{"compound": "Ti5MnRh4", "space_group": "P4/mmm, No. 123", "system": "(110) slab, 8.4 Å slab", "method": "PBEsol", "density of states N(E) averaged over approximately EF ± 0.2 eV [states/eV per atom]": 0.847}